Computed values

- CuCd3 [P6_3/mmc]: r²SCAN+rVV10 net spin moment 0.00 Bohr magnetons per atom
- Li2CaGd4Mg4Si4O16F8 [I4_122]: HSE06 (remark: the magnetic order is undecided) net spin moment 0.00 Bohr magnetons per atom
- CaCdO2 [Fd-3m]: HSE06 V/N 13.3 A^3/atom
- GaAlS3 [Pnma]: r²SCAN+rVV10 bulk modulus B 49 GPa
- ilmenite-type ZnMnO3: HSE06 calculated minimum vertical gap between the valence and conduction bands 3.42 eV
- Li4Ca4Sb3As [Pmn2_1]: r2SCAN high-frequency dielectric constant ε_∞ (r2SCAN) 8.79
- BaS2 [C2/c]: r2SCAN shear modulus 14 GPa, Young's modulus (Y) 38 GPa
- Ca2PbSnSi2O10 (100) surface [P2_1/c]: r2SCAN surface formation energy 0.73 J/m^2